| Formula | System | Functional | Remark | Result |
|---|---|---|---|---|
| Zn-substituted AlP (F-43m, 3.12% Zn occupancy on the Al site, 7.6×10²⁰ cm⁻³) | regularly spaced neutral dopants, constrained to the pristine r2SCAN cell, no SO coupling | TASK on r²SCAN geometries | the same calculation in HSE06 missed its lab check | calculated bandgap shift of the undoped host with the same number of holes and a uniform compensating background 0.030 eV; optical effective mass of the undoped host with the same number of holes in a jellium background 0.633 mₑ; unscreened plasma energy of the undoped host at the same hole concentration with a jellium background 1.29 eV |
| 2H-MoS2 (P63/mmc) with Zr on 12.5% of the Mo sites (2.3×10²¹ cm⁻³) | bulk layered crystal, periodic array of neutral dopants, at the undoped r2SCAN+rVV10 lattice, no spin-orbit coupling | TASK on r²SCAN+rVV10 geometries | the same calculation in HSE06 missed its lab check; the band edge that is followed isn't the host's outermost in this method | calculated bandgap shift of the undoped host with the same number of holes and a uniform compensating background 0.024 eV |
| MgZnO2 (Pmc21) with Ce on 6.25% of the Zn sites (1.3×10²¹ cm⁻³) | ordered alloy, periodic array of neutral dopants, at the undoped r2SCAN lattice, no spin-orbit coupling | TASK on r²SCAN geometries | the same calculation in HSE06 missed its lab check | calculated band-gap change ΔE$_{g}$ for jellium electron doping of the pure host to the same carrier concentration -0.095 eV; blue shift of the absorption edge of the undoped host at the same electron concentration in jellium 0.948 eV; m*$_{opt}$ (undoped host + jellium, same electron concentration) 0.512 mₑ; unscreened ω$_{p}$ of the jellium-compensated pristine host at equal electron concentration 1.89 eV |
| Si3Ge (P-4m2) with Sb on 1.04% of the Si sites (3.8×10²⁰ cm⁻³) | ordered alloy, periodic array of neutral dopants, site beside 2 Si and 2 Ge, at the undoped r2SCAN lattice, site symmetry mm2, no spin-orbit coupling | HSE06 on r²SCAN geometries | this method missed its lab check; another form is close in energy, and other methods may prefer it | calculated band-gap change ΔE$_{g}$ for jellium electron doping of the pure host to the same carrier concentration -0.017 eV |
| thallium-doped R3m InGaZnO$_{4}$ with a dopant concentration of 1.4×10²¹ cm⁻³ (11.1% of the zinc sites) | gallium and zinc occupying different crystal layers, neutral dopant superlattice, r2SCAN cell parameters of the undoped host, SOC excluded | LAK on r²SCAN geometries | the same calculation in HSE06 missed its lab check | calculated band-gap change ΔE$_{g}$ for jellium electron doping of the pure host to the same carrier concentration 0.017 eV; blue shift of the absorption edge of the undoped host at the same electron concentration in jellium 1.343 eV; m*$_{opt}$ (undoped host + jellium, same electron concentration) 0.465 mₑ; unscreened ω$_{p}$ of the jellium-compensated pristine host at equal electron concentration 2.01 eV |
| V-doped SiGe (F-43m, 6.25% of Si sites substituted, 1.5×10²¹ cm⁻³) | ordered alloy phase, periodic dopants in the neutral charge state, undoped r2SCAN lattice vectors, spin-orbit effects omitted | TASK on r²SCAN geometries | the same calculation in HSE06 missed its lab check | calculated bandgap shift of the undoped host with the same number of holes and a uniform compensating background 0.035 eV; optical effective mass of the undoped host with the same number of holes in a jellium background 0.322 mₑ; unscreened plasma energy of the undoped host at the same hole concentration with a jellium background 2.50 eV |
| cubic SrTiO$_{3}$ (Pm-3m) doped with Y on 12.5% of the Sr sites (2.1×10²¹ cm⁻³) | regularly spaced neutral dopants, constrained to the pristine r2SCAN cell, no SO coupling | r²SCAN | the same calculation in HSE06 missed its lab check; forms that distort the whole host were lower | calculated band-gap change ΔE$_{g}$ for jellium electron doping of the pure host to the same carrier concentration 0.177 eV; m*$_{opt}$ (undoped host + jellium, same electron concentration) 0.790 mₑ; unscreened ω$_{p}$ of the jellium-compensated pristine host at equal electron concentration 1.91 eV |